First-principles data

Calculations on GaCrCl2F [P4/mmm] with r²SCAN+U shifted to the HSE06 gap yield a static refractive index n(0) of 2.04, an electronic dielectric constant of 4.15, a refractive index at 589 nm of 2.14, a long-wavelength birefringence of 0.179, a refractive-index anisotropy at 589 nm of 0.283 and a photon energy at which the direct absorption coefficient reaches 1 μm⁻¹ of 2.96 eV.